[DFT-r2SCAN] hexagonal ordered Ta₀.₅Nb₀.₅VN₂ in #187, F-on-N substitution (F_{N}) (next to 3 Ta and 3 V), substitution level 1/16 (remark: doubtful): D(E) averaged from about 0.4 eV below to about 0.4 eV above EF = 0.363 states/eV per atom, spin polarization near EF = 27.27 %, net spin magnetization integrated over the cell = 2.514 Bohr magnetons, maximum local spin moment = 1.356 Bohr magnetons
[DFT-r2SCAN] tetragonal TiMo₂Ga₂ intermetallic in #127, (100) face, slab thickness = 6.7 Å: surface energy σ = 2.7 J m⁻²
[DFT-r2SCAN] hexagonal strontium gold silicide (SrAuSi) in #187, Li-on-Au substitution (Li_{Au}), substitution level 1/8: cell parameter a = 4.301 angstrom, lattice parameter c = 4.615 angstrom, avg. dopant–NN distance (3 neighbors) = 2.568 angstrom, relative change in volume per atom = 0.265 %
[DFT-r2SCAN] tetragonal barium iridium rhodium boride (BaIrRhB₂) in #119, S-on-B substitution (S_{B}), substitution level 1/10: ΔE_sub = -0.5 eV
[r2SCAN+rVV10] Ti6PdIn in Pm-3, Au substituting for Pd, 1 in 4: ΔE_sub = -0.3 eV
[HSEsol] Pt7Zn2 in P-31m: calculated E_gap = 0.0 eV
[HSEsol] LaHfSbO6 in P312: calculated E_gap = 5.1 eV
[PET-OMat-S (machine-learned potential)] Ba12Sr10CaMg in C2/m: maximum zone-centre phonon frequency ω_max of the modelled cell = 121.8 cm⁻¹